DFT results

1. Sr₂OCN₂ [No. 166]: r²SCAN+rVV10 V/N 16.7 Å^3/atom
2. Pb₃Gd₅ [No. 193]: r²SCAN+rVV10 V/N 30.0 Å^3/atom